Calculated properties

Crystal  Symmetry  System  Method  Remark  CBM effective mass [m₀]
theta-aluminium oxide  C2/m  -  GGA-PBEsol  -  0.36
InAlPAs  Pmm2  ε_[100] = -1%, uniaxial  GGA-PBE  doubtful  0.11
Pb$_{2}$TiSnO$_{6}$  P4/mmm  in the unit cell of Ba$_{2}$TiSnO$_{6}$  GGA-PBE  doubtful  0.43
In$_{2}$Al$_{2}$GaP$_{5}$  C2  -  GGA-PBE  -  0.12
LiSrZrNbO6  F-43m  -  LAK  -  0.54
calcium thiogallate  Cccm  ε_[100] = -0.75%, uniaxial  GGA-PBEsol  -  0.46
AlB$_{5}$N$_{6}$  Cm  biaxial ε$_{∥}$ = +1.6%, (001) plane  DFT-LDA  -  0.64
CdZn$_{2}$Te$_{3}$  P3m1  ε_[1-100] = +2%, uniaxial  r²SCAN  -  0.10